When SnKAsS5 (space group Pbam, No. 55) is calculated with r2SCAN+rVV10, the average QTAIM charge of K is 0.85 e, the average QTAIM charge of Sn is 1.63 e, the average QTAIM charge of As is 0.87 e and the average QTAIM charge of S is -0.67 e.